Formula & Space group & Method & Line resistivity at 8 nm linewidth and 300 K (square cross-section, r2SCAN) [μΩ-cm] \\
\hline
Ti3B4C & R-3m & r2SCAN meta-GGA & 32.1 \\
Zr3B4S & P-6m2 & r2SCAN meta-GGA & 41.4 \\
CuBe3Al2 & P63/mmc & r2SCAN meta-GGA & 24.5 \\
ordered Mg0.625Hg0.375 & P63/mcm & r2SCAN meta-GGA & 26.2 \\